## amorphous indium gallium zinc oxide with an atomic ratio of In:Ga:Zn = 1:2:1, In atom (neighbours O at 2.18, 2.19, 2.20, 2.21, 2.24 and 2.27 Å; nearest metal Ga at 2.98 Å; 5.17 Å from the defect) at an O vacancy (charge +1; the missing O was bonded to 1 In and 2 Ga; nearest metals Ga at 1.8 Å, Ga at 2.3 Å, In at 3.3 Å, In at 3.3 Å and Ga at 3.5 Å)
LAK on r²SCAN geometries results
remark: a learned potential made the glass; this form is never the stable one in HSE06
l = 0 component of the spin population in the atom's PAW augmentation sphere: 0.002 electrons
p-projected spin density integrated over the atomic PAW sphere: 0.001 electrons
d-orbital spin population in the atom's PAW sphere: 0.000 electrons

## Co_2/NiAl(110) (clean surface), putative global minimum, unreacted with the surface
r²SCAN+rVV10 results
remark: this method missed its lab check
energy per atom to break the cluster up completely into isolated adatoms on the surface: 0.02 eV
binding energy of one atom to the rest of the adsorbed cluster, relative to an isolated adatom (positive if bound): 0.05 eV
mean adsorption energy per atom relative to free atoms (positive = exothermic): 3.67 eV

## gaseous TeO2Cl2, name: dichlorodioxotellurium
binary-encounter-Bethe (BEB) theory on Hartree-Fock orbitals with an ωB97M-V threshold results
remark: not checked against measurements
12 eV total electron ionisation (EI) cross-section: 0.0550 Å²
15 eV total electron ionisation (EI) cross-section: 0.823 Å²
20 eV total electron ionisation (EI) cross-section: 3.34 Å²
30 eV total electron ionisation (EI) cross-section: 7.22 Å²
50 eV total electron ionisation (EI) cross-section: 10.7 Å²
70 eV total electron ionisation (EI) cross-section: 11.7 Å²

## CoSi$_2$(111) (bare, Si-Co-Si termination), Si atom (bonded to O and 3 C) of intact adsorbed SiMe3(OH), adsorption density 0.91 nm⁻²
r²SCAN ΔSCF on r²SCAN+rVV10 geometries results
remark: not checked against measurements; the hole is probably overscreened in this small cell
core-level Si 2p3/2 binding-energy shift (relative to Si bonded to O and 3 C in gaseous SiMe3(OH), after adding the adsorbate-free surface's work function): 0.50 eV
final-state (screening) part of the Si 2p3/2 shift (relative to Si bonded to O and 3 C in gaseous SiMe3(OH), after adding the adsorbate-free surface's work function): -1.73 eV